Computed values

r²SCAN run on CsCo2P2 (I4/mmm), (100) surface, 5.5 Å film finished: work function Φ = 3.50 eV